Simulation summary

Bi$_{3}$SbSe$_{2}$Te$_{4}$ (Pm) by r2SCAN+rVV10 → median photon energy of the optical transitions 2.367 eV
S$_{4}$SeTi (P2/m) by rev-vdW-DF2 → median photon energy of the optical transitions 1.924 eV
O$_{2}$Se (Pmc2$_{1}$), biaxial ε$_{∥}$ = +0.75%, (100) plane by r2SCAN+D3(BJ) → median photon energy of the optical transitions 7.236 eV, strain energy per atom -0.008 meV atom⁻¹, average in-plane stress (σ$_{xx}$ + σ$_{yy}$)/2 (tensile > 0) 0.431 GPa
NaGaTe₂ (#115), -1% (001) biaxial strain by PBEsol → median photon energy of the optical transitions 4.106 eV, strain energy per atom 1.209 meV atom⁻¹, average in-plane stress (σ$_{xx}$ + σ$_{yy}$)/2 (tensile > 0) -0.507 GPa
Ag6Si2O7 (P2/c), +3% uniaxial strain along [010], other dimensions held by r²SCAN → median photon energy of the optical transitions 5.962 eV, strain energy per atom 2.934 meV atom⁻¹, uniaxial stress (+ tensile, − compressive) 2.603 GPa
O$_{8}$Pb$_{5}$Sn (P$\bar{1}$) by rev-vdW-DF2 → median photon energy of the optical transitions 4.935 eV
SrPbMgH6 (P3m1) by TM → median photon energy of the optical transitions 4.480 eV
Bi$_{2}$Ge$_{2}$S$_{5}$ (P$\bar{3}$m1), biaxial ε$_{∥}$ = -1.2%, (0001) plane by r2SCAN+rVV10 → median photon energy of the optical transitions 2.869 eV, strain energy per atom 2.479 meV atom⁻¹, average in-plane stress (σ$_{xx}$ + σ$_{yy}$)/2 (tensile > 0) -1.392 GPa